Calculated properties

r2SCAN+D3(BJ) run on BaAg2Zn2 in I4/mmm, Hg_{Zn}, 1/10 substitution finished: density of states within about 0.4 eV of the Fermi energy = 0.465 states/eV per atom
r2SCAN+D3(BJ)-ATM run on RhBr3, S_{Br} in a sheet, 1/24 substitution finished: valence band maximum below the vacuum level = 6.39 eV
DFT (PBEsol) run on DyRuAsO in P4/nmm finished: magnetic moment = 1.22 Bohr magnetons per atom
HISS run on Hf2SnSSe5 in Cm, 2D sheet, 2L finished: valence band maximum below the vacuum level = 6.79 eV
HSE06 hybrid DFT run on Al6Ge5 in R-3c, Pb substituting for Ge (6-fold site), 1 in 20 finished: computed widest gap in the density of states around EF = 0.647 eV, computed E_LUMO − E_HOMO = 0.647 eV
r2SCAN+SOC run on Sc6IrSb2 in P31m, V_{Sc}[0] (12-fold site), 27-atom supercell, referenced to the pure elements (remark: doubtful: it includes the strain energy of another functional's geometry) finished: E_form = 1.96 eV
DFT (PBEsol) run on SrMg2CrN4 in Pmn21 finished: polycrystalline transverse sound velocity = 3.325 km s⁻¹, elastic-constant Debye temperature TD = 465.7 K
DFT-LDA run on IrInO4 in P21/c (remark: doubtful: it includes the strain energy of another functional's geometry) finished: enthalpy of formation = -1.41 eV per atom
HSE06 hybrid DFT run on (100) Cs2TlVSe4 surface in I-42m, 4.2-Å-thick slab finished: electron affinity χ = 2.95 eV
r2SCAN meta-GGA run on Ca3Mg2NbO6 in C2 (remark: doubtful) finished: mixing enthalpy with respect to C2/m Mg5NbO6 and C2/m Ca5NbO6 = 35.74 meV/atom
SOGGA run on (11-20) Cs2K2CdP2 surface in R-3m, 14.4-Å-thick slab finished: valence band maximum below the vacuum level = 2.59 eV
DFT-LDA run on ordered K0.5Li0.5TaO3 in R3 (remark: doubtful) finished: harmonic mean of the directional hole effective masses = 2.183 m_e
DFT (PBEsol) run on Ni8B3C in P422 (remark: doubtful: the cell and its end members may not have kept one structure) finished: mixing enthalpy with respect to I4/mcm Ni2B and I4/mcm Ni2C = -2.410 meV/atom
DFT (PBEsol) run on (11-20) PdPt2NiGe2 surface in P3m1, 6.0-Å-thick slab finished: electron work function = 4.91 eV
BEEF-vdW run on Tl3TaS3Se in R3m, neutral S vacancy, 32-atom cell, from the pure elements (remark: doubtful: it includes the strain energy of another functional's geometry) finished: E_form = 3.93 eV
DFT-LDA run on Mg3Zr4 in P63/m, Sn substituting for Mg, 1 in 12 (remark: doubtful: it includes the strain energy of another functional's geometry) finished: ΔE_sub = -1.11 eV